Calculated properties

TiRh5Zn2 (space group I4/mmm) | r2SCAN | field gradient Vzz (Ti): -0.40 ×10²¹ V/m² | field gradient's asymmetry (Ti): 0.00 | quadrupole coupling size (Ti): 2.42 MHz | highest NQR line (Ti): 0.518 MHz | field gradient Vzz (Zn): -0.84 ×10²¹ V/m² | field gradient's asymmetry (Zn): 0.00
NiSb3(PO4)6 (space group R3) | r2SCAN+U | field gradient Vzz (Ni): 14.1 ×10²¹ V/m² | field gradient's asymmetry (Ni): 0.00 | quadrupole coupling size (Ni): 55.1 MHz | highest NQR line (Ni): 27.6 MHz
LiPd2Tl (space group I4/mmm) | r2SCAN | field gradient Vzz (Li): -0.11 ×10²¹ V/m² | field gradient's asymmetry (Li): 0.00 | quadrupole coupling size (Li): 0.103 MHz | highest NQR line (Li): 0.051 MHz | field gradient Vzz (Pd): 6.41 ×10²¹ V/m² | field gradient's asymmetry (Pd): 0.00
Sc4Se3S (space group Cmmm) | r2SCAN | field gradient Vzz (S): 0.45 ×10²¹ V/m² | field gradient's asymmetry (S): 0.11 | quadrupole coupling size (S): 0.751 MHz | highest NQR line (S): 0.376 MHz
LiBiNpS4 (space group Imma) | r2SCAN+rVV10 | field gradient Vzz (Li): 0.008 ×10²¹ V/m² | field gradient's asymmetry (Li): 0.02 | quadrupole coupling size (Li): 0.0073 MHz | highest NQR line (Li): 0.0037 MHz | field gradient Vzz (Bi): 7.19 ×10²¹ V/m² | field gradient's asymmetry (Bi): 0.99
C32H28Ag2F2N2O4 (space group P-1) | r2SCAN+rVV10 | field gradient Vzz (Ag): 14.5 ×10²¹ V/m² | field gradient's asymmetry (Ag): 0.55 | field gradient Vzz (N): -7.55 ×10²¹ V/m² | field gradient's asymmetry (N): 0.29 | quadrupole coupling size (N): 3.73 MHz | highest NQR line (N): 3.07 MHz
Sc5Co4Sn (space group P4/mmm) | r2SCAN | field gradient Vzz (Sn): -11.6 ×10²¹ V/m² | field gradient's asymmetry (Sn): 0.00
Gd2MgRhO6 (space group P21/c) | r2SCAN | field gradient Vzz (Gd): -13.0 ×10²¹ V/m² | field gradient's asymmetry (Gd): 0.24 | quadrupole coupling size (Gd): 401 MHz | highest NQR line (Gd): 202 MHz | field gradient Vzz (Mg): 0.59 ×10²¹ V/m² | field gradient's asymmetry (Mg): 0.28
Ti4AlC2Sb (space group P-6m2) | r2SCAN | field gradient Vzz (Al): -4.69 ×10²¹ V/m² | field gradient's asymmetry (Al): 0.00 | quadrupole coupling size (Al): 16.6 MHz | highest NQR line (Al): 4.99 MHz | field gradient Vzz (C): 0.19 ×10²¹ V/m² | field gradient's asymmetry (C): 0.00
CuClF10 (space group P21/c) | r2SCAN+rVV10 | field gradient Vzz (Cu): -19.5 ×10²¹ V/m² | field gradient's asymmetry (Cu): 0.01 | quadrupole coupling size (Cu): 104 MHz | highest NQR line (Cu): 52.0 MHz | field gradient Vzz (Cl): -1.20 ×10²¹ V/m² | field gradient's asymmetry (Cl): 0.26
Sr2YRuO6 (space group P21/c) | r2SCAN | field gradient Vzz (Ru): 0.50 ×10²¹ V/m² | field gradient's asymmetry (Ru): 0.94 | quadrupole coupling size (Ru): 5.56 MHz | highest NQR line (Ru): 1.49 MHz
Y2Zn3Ga5 (space group Ibam) | r2SCAN | field gradient Vzz (Y): 3.63 ×10²¹ V/m² | field gradient's asymmetry (Y): 0.03
V2Ru3Ge (space group Cmmm) | r2SCAN | field gradient Vzz (Ge): 1.62 ×10²¹ V/m² | field gradient's asymmetry (Ge): 0.81 | quadrupole coupling size (Ge): 7.69 MHz | highest NQR line (Ge): 1.21 MHz
Cs2RbEuF6 (space group P21/c) | r2SCAN | field gradient Vzz (Cs): -4.17 ×10²¹ V/m² | field gradient's asymmetry (Cs): 0.24 | quadrupole coupling size (Cs): 0.345 MHz | highest NQR line (Cs): 0.074 MHz | field gradient Vzz (Rb): 0.98 ×10²¹ V/m² | field gradient's asymmetry (Rb): 0.87
GeHTe (space group P-1) | r2SCAN+rVV10 | field gradient Vzz (Ge): -3.85 ×10²¹ V/m² | field gradient's asymmetry (Ge): 0.62 | quadrupole coupling size (Ge): 18.3 MHz | highest NQR line (Ge): 2.95 MHz | field gradient Vzz (H): 3.17 ×10²¹ V/m² | field gradient's asymmetry (H): 0.01
V2CoIr2CuAl2 (space group P-4m2) | r2SCAN | field gradient Vzz (V): -0.47 ×10²¹ V/m² | field gradient's asymmetry (V): 0.90 | quadrupole coupling size (V): 0.588 MHz | highest NQR line (V): 0.115 MHz | field gradient Vzz (Co): 0.02 ×10²¹ V/m² | field gradient Vzz (Cu): -0.18 ×10²¹ V/m²